First-principles data

Within r²SCAN ΔSCF on r²SCAN+rVV10 geometries, a surface Hf atom (bonded to 6 O, and to F of the adsorbate; 1.9 Å below the adsorbate-free surface's top heavy atom) beside intact adsorbed CHF3 on hydroxylated monoclinic HfO2(-111), with 2.3 terminal OH and 2.3 bridging OH per nm² (coverage 0.76 per nm²) (remark: its lab check passed, but had no case like this; its calibration, in a metal, may not carry over; less sure for a transition metal in a compound) is found to have a Hf 4f7/2 core-level binding energy (CLBE, from the surface's pre-adsorption vacuum level, aligned to one measured peak) of 21.57 eV.